Simulation summary

* monoclinic Ag2HfBr4Cl2 (C2/m, no. 12): PET-OMAD-S+D3(BJ) (machine-learned potential) volume 25.1 Å³/atom
* rhombohedral Sr2AgSb (R-3m, no. 166): HSE06 hybrid DFT volume 31.6 Å³/atom
* tetragonal Al2Se5 (I4/m, no. 87), +2% uniaxial strain along [100]: DFT (PBEsol) volume 24.1 Å³/atom
* tetragonal Ba2SrMgO (P4/mmm, no. 123): HSE06 hybrid DFT volume 33.6 Å³/atom